r2SCAN+rVV10 run on Mg-doped m-Hf0.5Zr0.5O2 (P21/c), 6.25 cat% Mg, with 3.12% compensating O vacancies, -2% biaxial strain relative to the polar phase's (111) plane, lowest-energy orientation for this phase, one Hf15Zr15Mg2O62 SQS cell (remark: the monoclinic phase is strongly distorted) finished: mean Born effective charge of Mg = 2.26 e, mean Born effective charge of Hf = 5.12 e, mean Born effective charge of Zr = 5.22 e, mean Born effective charge of O = -2.58 e